Computed values

crystal & theory & remark & standard deviation over sites of the effective correlation energy U [eV] \\
\hline
N on O's site in amorphous In-Ga oxide (In:Ga = 1:2) & HISS & a learned potential made the glass; not checked against measurements, and a related check on crystals missed; a single hole may be bound too weakly & 1.20 \\